DFT results

cubic BAs, interstitial N (N_i), in the q = +1 charge state; GGA-PBEsol (remark: from a small supercell, whose images affect the defect strongly; rough, as an atom is too loosely held to be harmonic; rough, as its distortion may be an artifact of one k-point); k_stretch(N–B) for the nearest B: 34.6 eV/Å²; N–As stretching force constant for the 2 nearest As neighbors: 10.9 eV/Å²